[DFT-r2SCAN] BaIrPdAs2 (I-4m2): theoretical band gap = 0.0 eV
[DFT-HSE06] BaFe3C4O12 (R3): theoretical band gap = 3.8 eV
[DFT-HSE06] MnTlF4 (C2/c): theoretical band gap = 3.6 eV
[DFT-r2SCAN] Mn2NiGaN (P4/mmm): theoretical band gap = 0.0 eV